Simulation summary

amorphous Ga-Zn-O with Ga:Zn = 5:1, O atom (neighbours Ga at 1.81 Å (which has 5 O), Ga at 1.83 Å (5 O), Zn at 1.99 Å (4 O); 3.27 Å from the defect) at an O vacancy holding one H (charge -1; as H on metal; the missing O was bonded to 2 Ga and 2 Zn; nearest metals Zn at 1.6 Å, Ga at 1.8 Å, Ga at 2.1 Å, Zn at 2.2 Å and Ga at 3.2 Å) / LAK on r²SCAN geometries (remark: such values missed their lab check; a learned potential made the glass; metals trap two of the electrons) / quadrupole coupling C_Q of ¹⁷O: 4.36 MHz / field-gradient asymmetry η: 0.56
amorphous In-Ga-O with In:Ga = 1:5, O atom (bonded to 1 In and 2 Ga; 3.05 Å from the defect) at an O vacancy holding one H (charge -1; as H on metal; the missing O was bonded to 1 In and 2 Ga; nearest metals Ga at 1.3 Å, Ga at 2.0 Å, In at 2.2 Å, Ga at 3.5 Å and Ga at 3.6 Å) / DFT (r2SCAN) (remark: such values missed their lab check; a learned potential made the glass; metals trap two of the electrons, and in HSE06 such forms are almost never as stable as charge +1; the sign means little, as η is near 1) / quadrupole coupling C_Q of ¹⁷O: 5.32 MHz / field-gradient asymmetry η: 0.95
amorphous Ga-Zn-O with Ga:Zn = 2:1, O atom (bonded to 3 Ga; 3.43 Å from the defect) at an O vacancy holding one H (charge +1; as H on metal; the missing O was bonded to 2 Ga and 2 Zn; nearest metals Zn at 1.9 Å, Ga at 1.9 Å, Zn at 2.4 Å, Ga at 2.4 Å and Zn at 3.4 Å) / LAK on r²SCAN geometries (remark: such values missed their lab check; a learned potential made the glass) / quadrupole coupling C_Q of ¹⁷O: 3.97 MHz
amorphous Ga-Zn-O with Ga:Zn = 1:1, O atom (bonded to 3 Ga at 1.85 to 1.92 Å), quenched sample no. 6, free of defects / LAK on r²SCAN geometries (remark: such values missed their lab check; a learned potential made the glass) / quadrupole coupling C_Q of ¹⁷O: 5.32 MHz
a-InGaZnO (In:Ga:Zn = 1:4:1), O atom (bonded to 1 In, 1 Ga and 2 Zn; 2.92 Å from the defect) at an O vacancy holding two H (charge +2; as one H on metal and a hydroxyl; the missing O was bonded to 1 In, 1 Ga and 1 Zn; nearest metals Ga at 2.1 Å, Zn at 2.2 Å, In at 2.7 Å, Ga at 2.8 Å and Zn at 3.1 Å) / DFT (r2SCAN) (remark: such values missed their lab check; a learned potential made the glass) / quadrupole coupling C_Q of ¹⁷O: 1.77 MHz / field-gradient asymmetry η: 0.62
amorphous In-Zn oxide (In:Zn = 2:1), O atom (bonded to 2 In and 1 Zn at 1.87 to 2.09 Å), defect-free, quenched sample 6 / LAK on r²SCAN geometries (remark: such values missed their lab check; a learned potential made the glass; the sign means little, as η is near 1) / quadrupole coupling C_Q of ¹⁷O: -3.83 MHz
a-InGaZnO (In:Ga:Zn = 5:1:3), O atom (bonded to 3 In and 1 Ga; 3.12 Å from the defect) at an O vacancy with one H 2.5 Å away (charge -1; as H on metal; the missing O was bonded to 3 In and 1 Zn; the metals nearest to the vacant site are In at 1.6 Å, In at 1.8 Å, Zn at 2.7 Å, In at 2.7 Å and In at 3.3 Å) / LAK on r²SCAN geometries (remark: such values missed their lab check; a learned potential made the glass; metals trap two of the electrons, and in HSE06 such forms are almost never as stable as charge +1) / quadrupole coupling C_Q of ¹⁷O: -1.65 MHz
amorphous Ga-Zn-O with Ga:Zn = 1:2, O atom (bonded to 1 Ga and 3 Zn; 3.54 Å from the defect) at an O vacancy holding two H (charge +2; as one H on metal and a hydroxyl; the missing O was bonded to 1 Ga and 3 Zn; nearest metals Ga at 1.7 Å, Zn at 2.3 Å, Zn at 2.8 Å, Zn at 3.0 Å and Zn at 3.4 Å) / DFT (r2SCAN) (remark: such values missed their lab check; a learned potential made the glass) / quadrupole coupling C_Q of ¹⁷O: -2.90 MHz / field-gradient asymmetry η: 0.41